Simulation summary

[HSE12s] monoclinic TiV2C2 [C2/m, monoclinic]: mean atomic volume = 10.7 Å3/atom